{"compound": "low-density amorphous SiO2", "system": "one NH3 molecule", "method": "r2SCAN on r2SCAN+rVV10 geometries", "remark": "not checked against measurements; the glass is a bond-switching model", "solution energy at the lowest site (from the free gas, negative if bound, median over 5 cells) [eV]": -0.55}